| Compound | Symmetry | Theory | Formation energy [eV/atom] |
|---|---|---|---|
| Ti6ON | P-31c | r2SCAN | -1.3 |
| monoclinic Nd2O2(O2) | C2/m, no. 12 | r²SCAN+rVV10 | -3.2 |